We ran DLPNO-CCSD(T)/CBS//B3LYP-D4 plus ωB97M-V/SMD solvation on the oxidation of the Si–C bond in low-k OSG (modeled as a Si(OH)2F-CH3 cluster) by H2O2 in water (stepwise oxidative pathway, 1 M etchant, 3 added explicit waters) (remark: this method missed its lab check) and found that its ΔG of the reactant complex vs. separated reactants (25 °C) is 23.3 kJ/mol, its ΔG of the adduct intermediate with respect to the separate reactants at 25 °C is 88.9 kJ/mol, its Gibbs energy of the second transition state relative to the separated reactants (C-O forms, Si-C breaks and O-O breaks, 25 °C) is 158.8 kJ/mol and its G(product complex) − G(separated reactants) at 25 °C is -320.6 kJ/mol.

We ran HSE06 ΔSCF on r2SCAN+rVV10 geometries on a C atom (bonded to H, 2 C and Ru; one of 4 alike) of intact adsorbed tricarbonyl(1,3-cyclohexadiene)ruthenium on hydroxylated monoclinic ZrO2 (-111) facet with 4.5 μ-OH groups per nm² (at a coverage of 0.75/nm²) (remark: not checked against measurements) and found that its core-level C 1s binding-energy shift (relative to C bonded to H, 2 C and Ru in gaseous Ru(chd)(CO)3, a mean over 4 such atoms) is -0.84 eV.

When a wurtzite-type Al0.67Sc0.33N(0001) capacitor with Ti-terminated TiN(111) electrodes at zero bias (8 cation planes thick, ordered alloy with zigzag chains of the rarer cation, rock-salt TiN strained to fit the film, abrupt single-domain model, polarized from bottom to top, with one N vacancy in the layer of cation plane 7 from the bottom, one per 55 Å², neutral cell, planes counted from the interface that the polarization points away from) is calculated with r2SCAN+rVV10 (remark: not checked against measurements; the electrode is strained by up to 5.6%), the DOS at the Fermi level in cation layer 7 is 0.0049 per eV per cation and the DOS at the Fermi level in cation layer 8 is 0.014 per eV per cation.

We ran binary-encounter-Bethe (BEB) theory on Hartree-Fock orbitals with an ωB97M-V threshold on gaseous InMe(NMe3) (name: methyl(trimethylamine)indium) (remark: this method missed its lab check) and found that its σ_max (total electron-impact ionization) is 18.2 Å².